{"compound": "Li3Zr2Ir3B", "space_group": "R3m", "method": "PET-OMAD-S (machine-learned potential)", "lowest optical phonon frequency at Γ (imaginary shown as negative) [1/cm]": 78.31}
{"compound": "SnSi5", "space_group": "P3m1", "system": "+1% biaxial strain in the (0001) plane", "method": "PET-MAD-S 1.6 (machine-learned potential)", "lowest optical phonon frequency at Γ (imaginary shown as negative) [1/cm]": 69.53}